Simulation summary

| Crystal | Space group | System | Theory | Remark | Result |
|---|---|---|---|---|---|
| baddeleyite (zirconia) | - | silicon-niobium pair (Si_Zr–Nb_Zr), charge +1, atom: Nb with 7 O at 1.93 to 2.26 Å, part of the defect | r2SCAN ΔSCF | such values missed their lab check, which had only other elements | Nb 3d core-level binding energy shift relative to substitutional Nb on the Zr site in charge state +1 -0.35 eV; initial-state contribution to the Nb 3d core-level shift relative to substitutional Nb on the Zr site in charge state +1 -0.37 eV; final-state relaxation contribution to the Nb 3d BE shift (reference: Nb on the Zr sublattice at charge +1) 0.02 eV |
| 2H-molybdenum disulfide | #194 | niobium-chlorine pair (Nb_Mo–Cl_S), 2H polytype, at the measured lattice, charge 0, atom: Nb with 5 S at 2.43 to 2.44 Å and 1 Cl at 2.50 Å, part of the defect | HSE06 ΔSCF on r2SCAN geometries | such values missed their lab check, which had only other elements | Nb 3d core-level binding energy shift relative to substitutional Nb on the Mo site in charge state -1 0.67 eV |